- the gas-phase dissociative electron attachment e⁻ + BCl(AsH3) → BCl⁻ + AsH3: CCSD(T)//ωB97X-D3(BJ) (remark: not checked against measurements; the neutral has a lower form) minimum energy thermochemically required for the reaction at 0 K 0.13 eV
- the gas-phase ion-pair formation e⁻ + Te(OH)(OiPr) → Te(OiPr)⁺ + OH⁻ + e⁻: B2GP-PLYP-D3(BJ)//ωB97X-D3(BJ) (remark: not checked against measurements) minimum energy thermochemically required for the reaction at 0 K 9.03 eV
- gas-phase DEA channel NbO(NH2)3 + e⁻ → NbO(NH2)2⁻ + NH2: B2GP-PLYP-D3(BJ)//ωB97X-D3(BJ) (remark: not checked against measurements; a structure keeps a stray imaginary mode) minimum energy thermochemically required for the reaction at 0 K 3.41 eV
- the gas-phase dissociative ionization e⁻ + NbO(OH) → NbO⁺ + OH + 2 e⁻: r2SCAN-D4//ωB97X-D3(BJ) (remark: not checked against measurements) minimum energy thermochemically required for the reaction at 0 K 12.11 eV